Ta2O5-Bi2O3 glass (33 mol% Bi2O3, balance Ta2O5); r2SCAN+rVV10 (remark: a learned potential made the glass); density: 7.785 g/cm³; Young's modulus: 69.0 GPa; mean coordination of the cations: 5.69; mean bond length: 2.089 Å; formation energy: -2.60 eV/atom
SiO2-B2O3-Al2O3 glass (15.1 mol% B2O3 and 10.7 mol% Al2O3, balance SiO2); r2SCAN (remark: a learned potential made the glass); static dielectric constant: 4.06
Al0.93Si0.07O0.97N0.38 glass; r2SCAN with HSE06's shift (remark: a learned potential made the glass); calculated Tauc gap: 4.65 eV; refractive index at 633 nm: 1.785
HfO2-SiO2-SrO glass (25 mol% SiO2 and 22 mol% SrO, balance HfO2); r2SCAN+rVV10 (remark: a learned potential made the glass); density: 6.413 g/cm³; Young's modulus: 95.7 GPa; mean coordination of the cations: 5.75; mean bond length: 2.148 Å; formation energy: -3.48 eV/atom
Te46.9Se23.1Ge18As12 glass; HSE06 (remark: a learned potential made the glass); calculated gap without tail states: 1.61 eV
Se58Ge27As15 glass; r2SCAN with HSE06's shift (remark: a learned potential made the glass; this method failed a lab check: Tauc gap, between like materials); calculated Tauc gap: 1.46 eV
amorphous Si68Mg26B6 oxynitride with 45% N; r2SCAN with HSE06's shift (remark: a learned potential made the glass); calculated Tauc gap: 5.02 eV; refractive index at 633 nm: 1.746
Y2O3-Ta2O5 glass (36 mol% Ta2O5, balance Y2O3); r2SCAN (remark: a learned potential made the glass); static dielectric constant: 19.2